First-principles data

Yb2SO [P4/mmm] / PBE (remark: doubtful) / energy of mixing ΔE_mix (reference states: YbO and YbS, both in space group Fm-3m): 215.4 meV atom⁻¹